Simulation summary

Formula	Case	Functional	Remark	Result
clean Co(0001)	reaction [C4H9S]* + MoCl5 → Cl* + [C4H9S]MoCl4 at a full inhibitor layer of butanethiol (bound by BuSH → C4H9S* + ½ H2; 6.1 per nm²), 1.47 nm² of surface per supercell	rev-vdW-DF2//r2SCAN+rVV10	not checked against measurements	reaction energy to the adsorbed products, relative to the separated reactants -0.13 eV
amorphous Si$_2$N$_2$O (1.7 NH$_2$/nm², 3.4 OH/nm², 3.4 NH/nm²)	reaction N-H* + Ru(PhEt)(Et-chd) → N-Ru(PhEt)(Et-chd·H)* (Ru(PhEt)(Et-chd) = (1-ethyl-1,4-cyclohexadiene)(ethylbenzene)ruthenium), 1.18 nm² of surface per supercell	rev-vdW-DF2//r2SCAN+rVV10	not checked against measurements; its edge-sharing tetrahedra may be unusually reactive; one patch of a glass that a learned potential made; the slab has a lower form	reaction energy to the adsorbed products, relative to the separated reactants 0.44 eV
CoSi$_2$(111) (bare, Si-Co-Si termination)	reaction aniline → NHPh* + H* (by N-H scission), 1.10 nm² of surface per supercell	optB88-vdW//r2SCAN+rVV10	not checked against measurements	reaction energy with the products still adsorbed and the surface annealed, referenced to the separated reactants -1.45 eV
Ru(EtCp)(NC4H4)-exposed amorphous SiO$_2$ (4.1 OH·nm⁻²) carrying O-Ru(EtCp)* from reaction with O-H*, with pyrrole released	reaction Ru(EtCp)* + H2 → RuH* + EtCpH, 1.45 nm² of surface per supercell	HSE06-D3(BJ)//r2SCAN+rVV10	not checked against measurements; one patch of a glass that a learned potential made; the precursor's own reaction is doubtful; the reference surface relaxed to a lower form; the slab has a lower form	ΔE$_{rxn}$ (separated reactants → separated products) 3.82 eV; ΔE$_{rxn}$ (separated reactants → separated products, surface annealed) 2.64 eV
ruthenium (0001) surface with an ordered (2×2) oxygen adlayer in hcp hollows at 1/4 monolayer coverage	reaction [C6H5N]* + Hf(NMe2)4 → NMe2* + [C6H5N]Hf(NMe2)3 (Hf(NMe2)4 = tetrakis(dimethylamido)hafnium) at a full inhibitor layer of aniline (bound by aniline → C6H6N* + ½ H2; 4.0 per nm²), less one molecule per cell,, 1.76 nm² of surface per supercell	r2SCAN+rVV10	not checked against measurements; what leaves is a radical	ΔE$_{rxn}$ (separated reactants → separated products) 1.78 eV
amorphous HfO2 with 6.7 OH per nm²	reaction SiMe2(nOct)(NMe2) → SiMe2(nOct)* + NMe2* (SiMe2(nOct)(NMe2) = (dimethylamino)dimethyl(octyl)silane), 2.39 nm² cell	r2SCAN+rVV10	not checked against measurements; one patch of a glass that a learned potential made; other bonds change too	reaction energy to the adsorbed products, relative to the separated reactants -1.06 eV
clean Ir(111)	reaction C4H9S* → C4H9* + S* at a full inhibitor layer of butanethiol (bound by BuSH → C4H9S* + ½ H2; 5.7 per nm²), 1.59 nm² of surface per supercell	rev-vdW-DF2//r2SCAN+rVV10	r2SCAN+rVV10 missed its lab check on layers' densities and losses; the products may lie far above their lowest places	E$_{rxn}$, adsorbed final state 0.13 eV
a-Al$_2$O$_3$ with a surface OH coverage of 7.2 per nm²	reaction O-H* + Ru(C6H6)(chd) → O-Ru(C6H6)(chd·H)* (Ru(C6H6)(chd) = (benzene)(1,3-cyclohexadiene)ruthenium), 1.11 nm² of surface per supercell	rev-vdW-DF2//r2SCAN+rVV10	not checked against measurements; one patch of a glass that a learned potential made; other bonds change too; the slab has a lower form	reaction energy with the products still adsorbed and the surface annealed, referenced to the separated reactants -0.95 eV
clean W(110)	reaction HfCl4 → HfCl3* + Cl* at a full inhibitor layer of pinacolborane (bound by HBpin → BC6H12O2* + ½ H2; 2.7 per nm²), 1.48 nm² of surface per supercell	r2SCAN+rVV10	not checked against measurements; the inhibitors move aside, over an unknown barrier	reaction energy to the adsorbed products, relative to the separated reactants -0.58 eV
clean TiN(100)	reaction [C8H17O3P]H* + RuO4 → [C8H17O3P]RuO3(OH)* at a full inhibitor layer of octylphosphonic acid (bound by OctPO3H2 → PC8H18O3* + ½ H2; 5.0 per nm²), 1.78 nm² of surface per supercell	r2SCAN+rVV10	not checked against measurements; its electronic state is in doubt	reaction energy to the adsorbed products, relative to the separated reactants -4.92 eV
hydroxylated monoclinic ZrO2(-111), with 4.5 bridging OH per nm², carrying the product of O-H* + MoCp2H2 → O-MoH2(C5H5)* + CpH	reaction MoH2(C5H5)* + H2 → MoH3(C5H5)* + H* (with that H on an atom that held the fragment), 1.33 nm² of surface per supercell	ωB97M-V//r2SCAN+rVV10	not checked against measurements	reaction energy to the adsorbed products, relative to the separated reactants -0.93 eV
bare Mo(110)	reaction [C4H7O]* + MoF6 → F* + [C4H7O]MoF5* at a full inhibitor layer of butanal (bound by butanal → C4H7O* + ½ H2; 5.9 per nm²), 1.54 nm² cell	optB88-vdW//r2SCAN+rVV10	not checked against measurements; other bonds change too	reaction energy to the adsorbed products, relative to the separated reactants -0.80 eV
amorphous MoO$_3$ surface bearing 4.1 OH groups per square nanometer, a model of the native oxide on Mo metal	reaction MoCl5 → MoCl4* + Cl* at a full inhibitor layer of butylphosphonic acid (bound by BuPO3H2 + OH* → PC4H10O3* + H2O; 3.4 per nm²), 1.46 nm² of surface per supercell	HSE06-D3(BJ)//r2SCAN+rVV10	not checked against measurements; a product has no bond to the surface, and might desorb; a surface atom is drawn up, over an unknown barrier; its electronic state is in doubt; may be too low, as electrons probably enter the slab's coarsely sampled conduction band; one patch of a glass that a learned potential made	reaction energy to the adsorbed products, relative to the separated reactants -1.33 eV
wurtzite CoO(0001) with 5.7 bridging OH per nm² (a model of native cobalt oxide)	reaction Ru(tmm)(CO)3 → Ru(tmm)(CO)2* + CO (Ru(tmm)(CO)3 = tricarbonyl(trimethylenemethane)ruthenium) at a full inhibitor layer of aniline (bound by aniline + OH* → C6H6N* + H2O; 3.6 per nm²), less one molecule per cell,, 1.40 nm² of surface per supercell	rev-vdW-DF2//r2SCAN+rVV10	not checked against measurements; other bonds change too; this method nearly closes the oxide's gap	reaction energy to the adsorbed products, relative to the separated reactants 0.43 eV; ΔE$_{rxn}$ (separated reactants → separated products) 0.87 eV
amorphous Si3N4 with 4.3 NH2 and 4.3 NH per nm²	reaction N-H* + HfCp(NMe2)3 → N-Hf(C5H5)(NMe2)2* + HNMe2 (HfCp(NMe2)3 = (cyclopentadienyl)tris(dimethylamido)hafnium), 1.16 nm² cell	HSE06-D3(BJ)//r2SCAN+rVV10	not checked against measurements; its edge-sharing tetrahedra may be unusually reactive; one patch of a glass that a learned potential made; the slab has a lower form	reaction energy to the adsorbed products, relative to the separated reactants -1.14 eV; ΔE$_{rxn}$ (separated reactants → separated products) -1.06 eV; E$_{des}$ of the gaseous product 0.08 eV
clean Cu(111)	reaction Mo(PhEt)2 → Mo(PhEt)* + PhEt* (Mo(PhEt)2 = bis(ethylbenzene)molybdenum), 1.48 nm² of surface per supercell	rev-vdW-DF2//r2SCAN+rVV10	not checked against measurements; a structure isn't fully relaxed	reaction energy to the adsorbed products, relative to the separated reactants -1.09 eV
Si(100)-(2×1), with one OH and one H on each dimer, and every OH on the same side of the row	reaction O-[C3H9Si]* + Hf(NMe2)4 → O-Hf(NMe2)3* + [C3H9Si]NMe2 (Hf(NMe2)4 = tetrakis(dimethylamido)hafnium) at a full inhibitor layer of (dimethylamino)trimethylsilane (bound by SiMe3(NMe2) + H* → SiC3H9* + C2H7N; 3.4 per nm²), less one molecule per cell,, 1.18 nm² cell	rev-vdW-DF2//r2SCAN+rVV10	not checked against measurements	reaction energy to the adsorbed products, relative to the separated reactants 0.51 eV
amorphous Ta2O5 with 4.7 OH per nm²	reaction [C4H10O3P]* + Ru(tmm)(CO)3 → [C4H10O3P]Ru(tmm)(CO)2* + CO (Ru(tmm)(CO)3 = tricarbonyl(trimethylenemethane)ruthenium) at a full inhibitor layer of butylphosphonic acid (bound by BuPO3H2 + OH* → PC4H10O3* + H2O; 4.7 per nm²), less one molecule per cell,, 1.27 nm² cell	optB88-vdW//r2SCAN+rVV10	not checked against measurements; one patch of a glass that a learned potential made; the reference layer relaxed to a lower form; the slab has a lower form	reaction energy to the adsorbed products, relative to the separated reactants 1.24 eV
bare RuO2(110)	reaction Hf(NMe2)4 → Hf(NMe2)3* + NMe2* (Hf(NMe2)4 = tetrakis(dimethylamido)hafnium), 1.18 nm² cell	r2SCAN+rVV10	not checked against measurements; r2SCAN+rVV10's magnetism here may be an artefact	reaction energy with the products still adsorbed and the surface annealed, referenced to the separated reactants -6.48 eV